DFT results

LDA gives YTiCu5Pd [#25] (remark: doubtful: it includes the strain energy of another functional's geometry) an enthalpy of formation of -0.2 eV atom⁻¹. PBEsol gives Ca3Zn9In2Ga [#42] an enthalpy of formation of -0.2 eV atom⁻¹. LDA gives LaAuSi [#194] (remark: doubtful: it includes the strain energy of another functional's geometry) an enthalpy of formation of -0.9 eV atom⁻¹. PBEsol predicts that Ti5In [Cmmm] has an enthalpy of formation of -0.1 eV atom⁻¹.